{"formula": "BiAl2Rh2", "sg": "#164", "xc": "r²SCAN+rVV10", "formation energy [eV atom⁻¹]": -0.4}
{"formula": "CoNiPd4Si3", "sg": "Amm2", "xc": "r2SCAN meta-GGA", "lowest optical phonon frequency at Γ [cm^-1]": 66, "frequency of the highest optical mode at q = 0 neglecting LO–TO splitting [cm^-1]": 397}
{"formula": "Co2BaN2", "sg": "#164", "xc": "r2SCAN meta-GGA", "formation energy [eV atom⁻¹]": -0.1}
{"formula": "Cu12V12Si11", "sg": "#15", "case": "spin-paired calculation", "xc": "r2SCAN meta-GGA", "formation energy [eV atom⁻¹]": -0.3}